DFT results

Q: What does HSEsol give for CdLiKS2 in I-4m2?
A: The atomic volume is 23 Å³ per atom.